HSE06 (relaxed in HSE06) run on fluorine substituting for oxygen in amorphous indium gallium zinc oxide (In:Ga:Zn = 3:1:1), O site, d(O–In) = 2.10, 2.18, 2.23, 2.40 Å in the pristine structure (remark: a learned potential made the glass; not checked against measurements; one site in one model; includes a lasting rearrangement of the glass) finished: Fermi level, counted upwards from the conduction band minimum, at which the ion takes two electrons and parts into a neutral O vacancy and a distant ion (charge +1) = 0.89 eV
RPBE on r²SCAN geometries run on TaSi₂ [P6₂22, No. 180], vacancy-mediated Cd diffusion, Si sublattice, paired with V_Si, rich limits at the elemental references or the onset of spontaneous vacancy formation, other compounds not considered (remark: the same calculation in r2SCAN missed its lab check; diffusion in real samples may be far faster) finished: Ta-rich activation energy for diffusion via equilibrium vacancies = 1.94 eV, Si-rich activation energy for diffusion via equilibrium vacancies = 2.61 eV
r²SCAN with half a core hole run on a-In–Ga–Zn–O with cation ratio In:Ga:Zn = 5:1:6, O atom (neighbours Ga at 1.90 Å (which has 4 O), Zn at 2.07 Å (4 O), Zn at 2.19 Å (4 O), In at 2.28 Å (5 O)), undefected host, quenched structure no. 5, broadening width 1 eV, energies corrected to reproduce the experimental peak in ZnO (remark: such values missed their lab check; a learned potential made the glass) finished: rising-edge energy at 0.25 Mb in the O K-edge absorption spectrum = 531.64 eV, O K-edge XAS centroid (528–548 eV) = 538.28 eV, photon energy at the only peak of the oxygen K-edge X-ray absorption spectrum = 537.5 eV
HSE run on a regular Si-O bond near the interface of Al2O3 on 4H-SiC(0001), 0.0 Å into the amorphous Al2O3 from interface 1, the Si face, (0001), of 4H-SiC against Al2O3, total charge 0, reaction: Si-O + H2 → Si-H + H-O (remark: one path at one site in one model; not checked against measurements) finished: initial-state energy relative to the isolated neutral site and gas-phase H₂ = 0.63 eV, E_TS − E(site⁰) − E(H₂, gas) = 2.94 eV, E_FS relative to neutral site + H₂(g) = 1.80 eV
HSE run on triply Si-backbonded Si dangling-bond defect with additional Cl close to where HfSiO₄ meets the (001) face of silicon, in the silicon, 0.7 Å away from interface 1 with HfSiO₄, top (001) face (remark: one site in one model; shallow levels aren't counted; a lower structure may be missing) finished: thermodynamically stable charge state across the entire band gap of Si = 0.00 e
harmonic transition-state theory on RPBE//rev-vdW-DF2 run on reaction Ru(CH2CHCH2)2(cod)* → Ru(CH2CHCH2)(CH2CCH2)(cod)* + H* on Ru(0001) precovered with 10.1 H per nm², 1.59 nm² cell, cod: 1,5-cyclooctadiene (remark: the search may have missed a lower arrangement of the layer; may be too fast, as any rise to the separated fragments isn't counted; the reactant is unbound in this method, so this means little) finished: log₁₀ of the forward rate constant k_f (s⁻¹) at 200 °C = 5.2, log₁₀ of the forward rate constant k_f (s⁻¹) at 300 °C = 6.5, log₁₀ of the forward rate constant k_f (s⁻¹) at 400 °C = 7.4
r²SCAN-D4/SMD//B3LYP-D4 with no outer waters run on complexation equilibrium [Au(CH₃N₅)(OH)(H₂O)₂]²⁺ + CH₂N₅⁻ ⇌ [Au(CH₃N₅)₂(OH)₂]⁺ + H₂O in water, ligand, in any protonation state: 5-aminotetrazolate (remark: the same calculation in ωB97M-V/SMD missed its lab check; the method's mean absolute error on like measurements is 10.1 log units) finished: log10 of the stability constant at 25 °C = 26.4
r²SCAN run on Ga atom dissolved interstitially in amorphous Ru₃₇Ta₃₇N₂₆, optimized from starting points in the largest free-volume pockets, avg. over sites (remark: a learned potential made the glass) finished: Bader effective charge of Ga at its stable site, positive for electron loss = -0.01 e, V_B(Ga), relaxed site = 14.4 Å3, m_Ga at the local minimum = 0 μB, shortest Ga–X distance (X = any atom), relaxed geometry = 2.29 Å
r²SCAN+rVV10 run on amorphous Y₂Si₂O₇ network, reaction Si-O + HF → Si-F + H-O of one molecule with one Si-O bond, for one 1.57 Å Si–O bond chosen for a low-energy transition state, attacked Si bonded to 4 O, leaving O bonded to 1 Si and 2 Y at 125° and 140° to that bond (remark: a learned potential made the glass; other bonds change too) finished: zero-point vibrational energy correction for the pre-reactive complex with respect to the separated molecule and glass = 0.08 eV
rev-vdW-DF2 run on bilayer of ZrSSe (S-Zr-Se from the bottom) on ZrSSe (Se-Zr-S from the bottom) in AcB CaB stacking, stacking notation starts at the bottom, capitals mark anions (remark: not checked against measurements; sensitive to the choice of valence shells) finished: vertical separation between the closest atomic planes of neighboring layers = 2.989 Å
r²SCAN+rVV10 run on amorphous SiO2 with 4.1 OH per nm², band of the antisymmetric Si-O stretch of OH bonded to Si (mixed with the Si-O stretch of O bonded to Hf and Si; 2 modes per cell) at the reacting site before the step O-H* + (O)2Hf(NEtMe)2* → (O)3Hf(NEtMe)* + HNEtMe (earlier: Hf(NEtMe)4 binds at O-H and loses NEtMe as HNEtMe, then the grafted group loses NEtMe as HNEtMe to another O-H), 1.5 nm² cell (remark: not checked against measurements; one small patch, and a learned potential made the glass) finished: infrared intensity per cell for polarization perpendicular to the surface = 370 km/mol
r²SCAN run on C-segregated Ru(0001)/α-quartz SiO₂(0001) coincidence interface, O-terminated, 1 solute per 0.82 nm², 13:4 surface unit cell match, twist angle 13.9°, SiO₂ strain -0.9% and -0.9% (remark: this method missed its lab check; an idealized interface, with no sites tried inside the SiO2; the fracture surfaces are metastable; the bare oxygen-rich face may have a lower form) finished: solute-induced change in the work of separation per solute atom in the Rice-Wang model, solute on the Ru side after fracture (negative = embrittling) = -0.31 eV, W_sep(segregated) − W_sep(clean), solute on the Ru free surface = -0.06 J m⁻²